1. AlInBAs3 (P3m1, No. 156), P3m1 order with 50% unlike pairs: GAM DOS within ~0.4 eV of EF 0.050 states/eV per atom